Calculated properties

* Ni2AuInSb (#156): PBEsol density of states within about 0.2 eV of the Fermi energy 0.400 states/eV per atom
* SnZnS2, two-dimensional (2D) nanosheet, on the lattice of SnZnSe2: r2SCAN conduction-band effective mass 0.20 mₑ
* KLaTi2O6 (#123): HSE06 (remark: doubtful: it includes the strain energy of another functional's geometry) total energy with respect to the Pmm2-ordered phase 21.55 meV per atom
* MgIn2Se4 (#122): PBE0@PBE theoretical minimum direct band gap 2.429 eV
* SnBiSbSe4 (#160), +1% uniaxial strain along [0001]: r2SCAN lattice parameter along the a axis 4.082 Å, unit cell dimension c 39.95 Å, ρ_calc 6.612 g/cm³, ⟨dNN⟩ 2.833 Å, shortest Se–X distance (X in the first shell) 2.792 Å, longest Se bond length in the first coordination shell 3.544 Å
* Y2TaAsO8 (#8): PBE (remark: doubtful) hole eff. mass (directional harmonic avg.) 3.197 mₑ
* PbOSe (#198): optB88-vdW (remark: doubtful) density of states within about 0.4 eV of the Fermi energy 0.416 states/eV per atom
* CsRbPtCl3Br3 (#160): PET-MAD-S 1.6 (machine-learned potential) V/N 31.7 Å^3/atom
* MgSiO3 (#161), -1.5% uniaxial strain along [0001]: MACE-MPA-0 (machine-learned potential) E(ε) − E(0) 2.084 meV per atom, uniaxial stress (tension positive) -5.213 GPa
* Ge2In2STe4 (#8): PBEsol V/N 27.2 Å^3/atom
* Ag2In (#194), at 10 GPa: r2SCAN density of states within about 0.2 eV of the Fermi energy 0.178 states/eV per atom
* Ta3NbO10 (Pm), +3.6% biaxial strain in the (001) plane: PBE0@PBE theoretical VBM–CBM gap 5.28 eV